Calculated properties

C dangling bond (backed by three C, a C on a Si site of the top layer) with N in place of the C near the interface of SiO2 on the polar faces of 4H-SiC (model 4), interface 1 (SiO2 on the silicon face, (0001), of 4H-SiC), 1.1 Å into the 4H-SiC by TASK (remark: one site in one model; one charge is only metastable; the same calculation in HSE06 missed its lab check) -> thermodynamic transition level ε(+2/+1) relative to the 4H-SiC valence band maximum -0.54 eV, thermodynamic transition level ε(-1/-2) relative to the 4H-SiC valence band maximum 3.06 eV